Computed values

Sc2CrN3 [C2/m] was studied in DFT-HSE06 (remark: doubtful: the cell isn't fully relaxed), where its formation energy per atom equals -1.63 eV/atom. Within DFT-PBEsol, AlAsIn4Sb4 [R3m, no. 160] is found to have a formation energy per atom of -0.09 eV/atom. Within optPBE-vdW, C4HfWZr2 [Pmmm, no. 47] is found to have a formation energy per atom of -0.75 eV/atom. Al3As2GaN2 [Cmm2, no. 35] was studied in DFT-PBEsol, where its formation energy per atom equals -0.48 eV/atom. Within DFT-r2SCAN, Co4Sb4Se3Te [R3, no. 146] is found to have a formation energy per atom of -0.23 eV/atom. AgAu2Mg2ZnZr2 [P-4m2, no. 115] was studied in DFT-PBEsol, where its formation energy per atom equals -0.45 eV/atom. Measurements on AlTi3 (P63/mmc) find a formation enthalpy of -100.4 kJ/mol, or -0.2602 eV/atom (300 K). Within DFT (LDA), AlTi3 [P63/mmc, no. 194] is found to have a formation energy per atom of -0.29 eV/atom. Within RPA@r2SCAN, Al2PtRh [Fm-3m, no. 225] is found to have a formation energy per atom of -1.00 eV/atom. InRbS2 [I-4m2, no. 119] was studied in PET-OMAD-S (machine-learned potential), where its formation energy per atom equals -0.93 eV/atom. beta-H3RbSi was studied in PET-OMAD-S (machine-learned potential), where its formation energy per atom equals -0.16 eV/atom. Within SCAN+rVV10, ScTe [P4/nmm] is found to have a formation energy per atom of -1.24 eV/atom. La2RhCuC [P4/mmm] was studied in DFT-HSE06, where its formation energy per atom equals -0.39 eV/atom. Ge6MoSi2Ti2W [C2, no. 5] was studied in DFT-HSE06, where its formation energy per atom equals -0.26 eV/atom. Ag4BaSe6Sr3 [Cm, no. 8] was studied in r2SCAN+D3(BJ)-ATM (remark: doubtful: it includes the strain energy of another functional's geometry), where its formation energy per atom equals -1.40 eV/atom. Within DFT-PBEsol, CN3Ta2W2 [P3m1, no. 156] is found to have a formation energy per atom of -0.74 eV/atom. Within DFT-PBEsol, LaAuO [P4/nmm] is found to have a formation energy per atom of -2.20 eV/atom. Within DFT-r2SCAN, BrClH2Na4O2 [Pm, no. 6] is found to have a formation energy per atom of -1.66 eV/atom. Within DFT-HSE06, AsNa3S4 [Pmn21, no. 31] is found to have a formation energy per atom of -0.84 eV/atom. Within DFT-HSE06, BaSrGe4As4 [P2/m] (remark: doubtful: it includes the strain energy of another functional's geometry) is found to have a formation energy per atom of -0.43 eV/atom. Within vdW-DF-cx, MgRu2Sc3 [P4/mmm, no. 123] is found to have a formation energy per atom of -0.48 eV/atom. Within r2SCAN+SOC, LaPt2ScZn [I-4m2, no. 119] is found to have a formation energy per atom of -1.06 eV/atom. Within DFT-PBEsol, AgCaCuIn [F-43m, no. 216] is found to have a formation energy per atom of -0.20 eV/atom. Zn2PbSiSbP3 [P1] was studied in DFT (LDA) (remark: doubtful: it includes the strain energy of another functional's geometry), where its formation energy per atom equals 0.02 eV/atom. Cu3In4 [Cmmm, no. 65] was studied in WC (remark: doubtful: it includes the strain energy of another functional's geometry), where its formation energy per atom equals 0.06 eV/atom.